Simulation summary

compound & system & theory & remark & result \\
\hline
Q³ α-cristobalite SiO$_2$(101) surface (4.9 SiOH nm⁻²) & band of the bend of OH bonded to Si (one mode per cell) at the reacting site after the step O-H* + Hf(NEt2)4 → O-Hf(NEt2)3* + HNEt2, 1.6 nm² surface cell & rev-vdW-DF2 & such values missed their lab check in r2SCAN+rVV10; the product may have lower forms & harmonic wavenumber 1215 cm-1 \\
Zn migration along the hcp Ru (20-21)[1-210] symmetric tilt GB & - & r2SCAN meta-GGA & this method missed its lab check & migration barrier of the pair of substitutional Zn and a vacancy on Ru sites (along [1-210]) 1.29 eV; migration barrier of the pair of substitutional Zn and a vacancy on Ru sites (along [10-1-4]) 2.70 eV \\